compound  symmetry  functional  result
Ca-La-Ni compound CaLa₂Ni₂  Cmmm, No. 65  r²SCAN  stiffness matrix element C11 52.0 GPa; stiffness matrix element C12 32.0 GPa; stiffness matrix element C13 37.8 GPa; stiffness matrix element C22 43.6 GPa; stiffness matrix element C23 20.1 GPa; stiffness matrix element C33 72.6 GPa
Sc3Ni8Cu  R3m  r²SCAN  stiffness matrix element C11 267 GPa; stiffness matrix element C12 117 GPa; stiffness matrix element C13 103 GPa; stiffness matrix element C33 277 GPa; stiffness matrix element C44 64.3 GPa; stiffness matrix element C14 -10.9 GPa
Sc-Au-Ga compound Sc₃AuGa₂  P4/mmm, No. 123  r²SCAN  reflectance at 450 nm 50 %; reflectance at 550 nm 55 %; reflectance at 633 nm 57 %; reflectance at 650 nm 58 %
C₁₆H₁₆FN₃O₄  P1̄, No. 2  r²SCAN+rVV10  atomic volume 8.9 Å³/atom